Simulation summary

intermetallic Mg$_{2}$Pd$_{2}$Au$_{7}$ [Immm, no. 71]; r²SCAN; states at the Fermi level: 0.25 per eV per atom
Pd5SnSi [P4/mmm]; r²SCAN; states at the Fermi level: 0.15 per eV per atom